Computed values

crystal & space group & case & theory & remark & result \\
\hline
chalcopyrite CuAlSe2 & I-42d & interstitial Se & DFT-HSE06 & - & (0/-2) transition level above the valence band 2.02 eV; (0/-2) transition level below the conduction band 0.26 eV \\
BiO(IO3) & Pca21 & tin atom occupying a bismuth lattice site & DFT-HSE06 & further charges may be stable & (+1/-1) transition level above the valence band 2.27 eV; (+1/-1) transition level below the conduction band 1.27 eV \\
Ba8Al10O5(BO3)12 & P-1 & beryllium atom occupying a boron lattice site, Wyckoff site 2i, x = 0.32, y = 0.15, z = 0.09 & DFT-HSE06 & further charges may be stable & (+1/0) donor level above the valence band 0.48 eV; (+1/0) donor level below the conduction band 5.77 eV; (0/-1) acceptor level above the valence band 1.06 eV; (0/-1) acceptor level below the conduction band 5.19 eV \\
Sc2Te3 & Fddd & nitrogen atom occupying a tellurium lattice site, on the 16e position, fractional coordinates 0.38, 0.12, 0.12 & DFT-HSE06 & - & (0/-1) acceptor level above the valence band 0.00 eV; (0/-1) acceptor level below the conduction band 0.61 eV \\
BaMoO3(SeO3) & P21/c & oxygen vacancy, on the 4e position, fractional coordinates 0.11, 0.61, 0.0 & DFT-HSE06 & further charges may be stable; From another starting structure this defect rearranged the whole cell, so a lower form exists, its energies are upper limits, and its levels may be wrong & (+2/+1) double donor level above the valence band 1.98 eV; (+2/+1) double donor level below the conduction band 2.44 eV; (+1/0) donor level above the valence band 2.48 eV; (+1/0) donor level below the conduction band 1.95 eV \\
BaY2Te4 & Pnma & iodine atom occupying a tellurium lattice site, Wyckoff position 4c at (0.37, 0.25, 0.53) & DFT-HSE06 & - & (+1/0) donor level above the valence band 1.38 eV; (+1/0) donor level below the conduction band 0.03 eV \\
ZrSiO4 & I41/amd & Al on Si's site next to La on Zr's site & DFT-HSE06 & Al_Si–La_Zr(+2) can rearrange into a lower defect; the host may rearrange around Al_Si–La_Zr(+2); the host may rearrange around Al_Si–La_Zr(+1) & (+2/+1) double donor level above the valence band 0.07 eV; (+2/+1) double donor level below the conduction band 6.38 eV \\
wurtzite GaN & - & lithium atom occupying a gallium lattice site adjacent to a carbon atom occupying a nitrogen lattice site & DFT-r2SCAN & C_N–Li_Ga can rearrange into a lower defect & (+1/-2) transition level above the valence band 0.82 eV \\